Computed values

## CCCC on the mixed aluminum/cobalt-terminated CoAl (110) surface
rev-vdW-DF2 results
Bader charge on the adsorbate (net): -2.10 e
ΔWF on adsorption, 0.91 nm² per adsorbate: 0.11 eV
highest harmonic vibrational frequency of the adsorbate: 1616 1/cm

## SiH4 adsorbed on W(110), with half a layer of O in threefold hollows (2×1), coverage 0.88 per nm², intact
r2SCAN+rVV10 results
remark: at best metastable, as a reacted form is lower in r2SCAN+rVV10
Bader charge on the adsorbate (net, positive for electron loss): 0.05 e
change in work function on adsorption (ΔΦ): -0.47 eV

## Hf(NMe2)4 adsorbed on bare RuO2(110), coverage 0.85 per nm², intact
r2SCAN+rVV10 results
remark: partly dissociated, with a bond stretched by over 18%; the slab's magnetism is unchecked; the slab's magnetism is probably much exaggerated; at best metastable, as a reacted form is lower in r2SCAN+rVV10
Bader charge on the adsorbate (net, positive for electron loss): 1.17 e
change in work function on adsorption (ΔΦ): -1.74 eV
adsorbate spin magnetic moment from Hirshfeld partitioning (absolute value): 0.94 μB

## adsorbed MoOCl4 on the hydroxylated (-111) surface of monoclinic ZrO2, with 4.5 bridging OH groups per nm², intact molecule, surface coverage 0.75 nm^-2
r2SCAN+rVV10 results
remark: a bond of the surface opens
Bader charge on the adsorbate (net, positive for electron loss): -0.42 e
E_vac(after adsorption) − E_vac(before adsorption): 1.15 eV